First-principles data

| Compound | Case | Functional | Remark | Result |
|---|---|---|---|---|
| amorphous In-Ga-Zn oxide (In:Ga:Zn = 2:1:1) | O atom (bonded to 4 In; 3.71 Å from the defect) at interstitial H (charge +1; as a hydroxyl; nearest metals In at 2.6 Å, In at 2.8 Å, In at 2.8 Å, In at 3.0 Å and Ga at 3.1 Å) | LAK on r²SCAN geometries | such values missed their lab check; a learned potential made the glass | quadrupole coupling C_Q of ¹⁷O 3.20 MHz |
| low-density amorphous InGaZnO4 (5.53 g/cm³) | O atom (bonded to 2 Ga and 2 Zn at 1.82 to 2.09 Å), no defects, quench #3 | r2SCAN | such values missed their lab check; a learned potential made the glass; the sign means little, as η is near 1 | quadrupole coupling C_Q of ¹⁷O -2.69 MHz; field-gradient asymmetry η 0.99 |
| a-In–Ga–Zn–O with cation ratio In:Ga:Zn = 5:1:6 | O atom (bonded to 3 In and 1 Zn at 2.06 to 2.27 Å), no defects, quench #1 | r²SCAN with semicore states | such values missed their lab check; a learned potential made the glass | quadrupole coupling C_Q of ¹⁷O -1.04 MHz |
| a-In–Ga–Zn–O with cation ratio In:Ga:Zn = 1:1:2 | O atom (bonded to 1 In, 1 Ga and 2 Zn at 1.89 to 2.15 Å), no defects, quench #2 | LAK on r²SCAN geometries | such values missed their lab check; a learned potential made the glass | quadrupole coupling C_Q of ¹⁷O 2.34 MHz |
| a-In–Ga–Zn–O with cation ratio In:Ga:Zn = 1:3:2 | O atom (bonded to 1 Ga and 3 Zn; 3.16 Å from the defect) at an O vacancy (charge +2; the missing O was bonded to 1 In, 1 Ga and 1 Zn; nearest metals Zn at 2.4 Å, In at 2.5 Å, Ga at 2.8 Å, Zn at 3.1 Å and Zn at 3.3 Å) | LAK on r²SCAN geometries | such values missed their lab check; a learned potential made the glass | quadrupole coupling C_Q of ¹⁷O 2.69 MHz |